Computed values

alpha-aluminum oxide, at 12 GPa by PBEsol → lowest optical phonon at the zone centre (negative if imaginary) 323.1 cm⁻¹, mean electronic relative permittivity 3.215; vs expt.: Al2O3 (R-3c) at ambient pressure: electronic permittivity 3.1 (single crystal, 300 K)
YF3 (Fm-3m) by LDA → hole mass (harmonic mean over directions) 2.181 m_e
Mg3Cd3S5Se (P3m1) by HSE06@PBE → computed band gap 2.07 eV
TaMo$_{3}$S$_{8}$ (P$\bar{6}$m2) by GFN1-xTB (tight binding) (remark: doubtful: it relaxed to a cell whose proportions differ from the given one's by over 8%) → volume 17.6 Å³/atom